Simulation summary

With r2SCAN+D3(BJ), we obtain for Rb<sub>2</sub>TeO<sub>2</sub>F<sub>4</sub> (I4/m) a volume of 18 Å³ per atom.
With DFT (r2SCAN), we obtain for NbIrIn (P-62m) a density of 12.86 g/cm³, a mean distance to the nearest neighbour of 2.779 Å, a lattice constant a of 7.753 Å, a lattice constant c of 2.975 Å and a mean distance from the In site to its 12 nearest neighbours of 2.913 Å.
Calculations on NbCo<sub>2</sub>B<sub>2</sub> (I4/mmm) with DFT (r2SCAN) yield a density of states within about 0.2 eV of the Fermi level of 0.547 states/eV per atom, a Drude plasma energy (mean over directions) of 5.441 eV, a Drude plasma energy (in the basal plane) of 4.446 eV, a Drude plasma energy (along c) of 7.020 eV, a resistivity times mean free path, ρλ (mean over directions) of 7.953 10⁻¹⁶ Ω m² and a resistivity times mean free path, ρλ (in the basal plane) of 10.48 10⁻¹⁶ Ω m².
With DFT (LDA), we obtain for Pd2Tl3 (P-3m1) (remark: without LO-TO splitting) a highest zone-center phonon of 155 cm⁻¹.